DFT results

DFT-PBEsol predicts that monoclinic NiPd3Ge4 (space group Pm) (at p = 7.5 GPa) has a longest Ge–neighbour distance in the first coordination sphere of 2.782 Å and a volume strain εV of -4.425 %. MACE-MPA-0 (machine-learned potential) gives cubic GaLi3 (space group Fm-3m) (uniaxial strain ε = +1% along [111]) a strain energy Es of 0.283 meV atom⁻¹ and an axial stress under uniaxial loading (tensile positive) of 0.550 GPa.